{"formula": "clean (-111)-oriented monoclinic HfO₂ surface", "case": "Hf atom (in C9H17HfN2; bonded to 2 N and 5 C, and to 3 O of the surface) of the adsorbed product of the step HfCp(NMe2)3 → Hf(C5H5)(NMe2)2* + NMe2*, surface concentration Γ = 0.76 nm⁻²", "xc": "r2SCAN ΔSCF on r2SCAN+rVV10 geometries", "remark": "its lab check passed, but had no case like this; the product may have lower forms; less sure for a transition metal in a compound", "core-level Hf 4f7/2 binding-energy shift (relative to the substrate's own line) [eV]": 0.09, "initial-state part of the Hf 4f7/2 shift (relative to the substrate's own line) [eV]": 0.28, "final-state (screening) part of the Hf 4f7/2 shift (relative to the substrate's own line) [eV]": -0.19}